First-principles data

Q: What does PBEsol give for a Fe(Nb)[0] center in Ba2FeNbO6 (P4/mmm, no. 123) (40-atom supercell, elemental reference states) (remark: not the ground state)?
A: The formation energy E_f is 5.56 eV.

Q: What does MACE-MPA-0 (machine-learned potential) give for a V(Se)[0] center in a sheet of AgSeO3 (20-atom supercell, elemental reference states)?
A: The formation energy E_f is 4.49 eV.

Q: What does HSE06 give for a V(Al)[0] center (site 7 of 7) in InAl7P5As3 (Cm, no. 8) (32-atom supercell, elemental reference states) (remark: doubtful: it includes the strain energy of another functional's geometry)?
A: The formation energy E_f is 4.12 eV.

Q: What does PET-OMat-S (machine-learned potential) give for a Cr(Co)[0] center (next to 10 Co and 2 Cr) in CrCo7 (Fm-3m, no. 225) (chromium-rich, 32 atoms/cell)?
A: The formation energy E_f is 0.42 eV.

Q: What does HSE06 give for a neutral Pd vacancy in La2Pd2Au3 (C2/m) (28-atom cell, from the pure elements) (remark: doubtful: it includes the strain energy of another functional's geometry)?
A: The formation energy E_f is 1.32 eV.

Task: estimate the r2SCAN+D3(BJ) result for a V(Cl)[0] center in Cs2KRhCl6 (Fm-3m, no. 225) (40-atom supercell, elemental reference states).
Answer: formation energy E_f 2.56 eV

Task: estimate the r2SCAN+D3(BJ)-ATM result for a Vac(V)[0] center in V2W (I4/mmm, no. 139) (vanadium-rich, 27 atoms/cell).
Answer: formation energy E_f 3.53 eV

Task: estimate the HSE06 result for a V(Rh)[0] center in MgRh3Zn2O8 (R-3m, no. 166) (28-atom supercell, elemental reference states) (remark: doubtful: it includes the strain energy of another functional's geometry).
Answer: formation energy E_f 5.63 eV

Task: estimate the PBEsol result for a Ga(In)[0] center (site 1 of 3) in In5Ga2As7 (I-4m2, no. 119) (28-atom supercell, elemental reference states).
Answer: formation energy E_f -0.19 eV

Q: What does LDA give for a neutral Cu-on-Si antisite (next to 6 Cu and 3 Mg) in MgCuSi (P31m) (27-atom cell, from the pure elements) (remark: doubtful: it includes the strain energy of another functional's geometry)?
A: The formation energy E_f is -0.06 eV.

Task: estimate the PET-OMat-S+D3(BJ) (machine-learned potential) result for a V(N)[0] center (site 3 of 4) in AlB6N7 (C2, no. 5) (56-atom supercell, elemental reference states).
Answer: formation energy E_f 5.49 eV

Q: What does PET-OMat-S (machine-learned potential) give for a V(Y)[0] center (site 1 of 2) in Y2Sc3InN6 (Pm, no. 6) (24-atom supercell, elemental reference states)?
A: The formation energy E_f is 8.60 eV.

Task: estimate the rVV10 result for an Y(i)[0] center in Y3Sc4N7 (R-3m, no. 166) (42-atom supercell, elemental reference states) (remark: doubtful: it includes the strain energy of another functional's geometry).
Answer: formation energy E_f 6.69 eV

Q: What does PET-OMat-S (machine-learned potential) give for a V(Mg)[0] center in MgMo4Ir5 (P4/mmm, no. 123) (40-atom supercell, elemental reference states)?
A: The formation energy E_f is 2.41 eV.

Task: estimate the MS2 result for a V(Ge)[0] center (site 6 of 6) in Ge5Si2 (Imm2, no. 44) (germanium-rich, 28 atoms/cell) (remark: doubtful: it includes the strain energy of another functional's geometry).
Answer: formation energy E_f 2.88 eV

Q: What does MS-PBEl give for an O(i)[0] center in LiSr2AgO4 (P4/mmm, no. 123) (32-atom supercell, elemental reference states) (remark: doubtful: it includes the strain energy of another functional's geometry)?
A: The formation energy E_f is 0.98 eV.